First-principles data

When the reaction SiH(CH3)3* → SiH(CH3)2* + CH3* on Ru(0001) precovered with 5.9 Cl per nm² (1.02 nm² cell) is calculated with optB88-vdW//rev-vdW-DF2 (remark: the same calculation in rev-vdW-DF2 missed its lab check on clean surfaces' barriers; the barrier may be too high, as the path starts above the reactants' lowest state; only an estimate, as no saddle converged), the forward activation barrier from the adsorbed reactant is 0.85 eV.
We ran optB88-vdW//rev-vdW-DF2 on C–O bond scission in CO* to give C* and O* on Rh(211) at a precoverage of 5.6 C/nm² (1.07 nm² cell) (remark: the same calculation in rev-vdW-DF2 missed its lab check on clean surfaces' barriers; the surface itself rearranges; the layer has a lower arrangement that the search missed; the layer rearranges into a lower form than its reference) and found that its forward activation barrier from the adsorbed reactant is 2.77 eV and its reverse activation barrier from the separately adsorbed products is 1.40 eV.
We ran r2SCAN+rVV10//rev-vdW-DF2 on the step Ir(cyclo-CCH2CH2CHCHCH2CH2CH)* → Ir* + cyclo-CCH2CH2CHCHCH2CH2CH* on Ir(111) + 3.9 N/nm² (1.03 nm² cell) (remark: the same calculation in rev-vdW-DF2 missed its lab check on clean surfaces' barriers; a lower path may have been missed; DFT didn't follow the whole path; the saddle is mainly another motion than the bond's breaking) and found that its forward activation barrier from the adsorbed reactant is 3.18 eV.
When the elementary step MoOF4* → MoOF3* + F* on H-covered Mo(110) with 10.7 preadsorbed H atoms per nm² (1.12 nm² cell) is calculated with r2SCAN+rVV10//rev-vdW-DF2 (remark: the same calculation in rev-vdW-DF2 missed its lab check on clean surfaces' barriers; the saddle is mainly another motion than the bond's breaking), the forward activation barrier from the adsorbed reactant is 0.46 eV, the apparent activation barrier, referenced to the gas-phase reactant is -3.03 eV and the change in apparent activation energy relative to the clean surface, both measured from the gas phase is 1.07 eV.
When Al(CH3)2Cl* dissociating to Al(CH3)2* + Cl* on Al/Ni-terminated NiAl(110) at 3.0 Me-amd/nm² (1.64 nm² cell, Me-amd: N,N'-dimethylacetamidinate) is calculated with optB88-vdW//rev-vdW-DF2 (remark: the same calculation in rev-vdW-DF2 missed its lab check on clean surfaces' barriers), the forward activation barrier from the adsorbed reactant is 1.14 eV and the apparent activation barrier, referenced to the gas-phase reactant is 0.51 eV.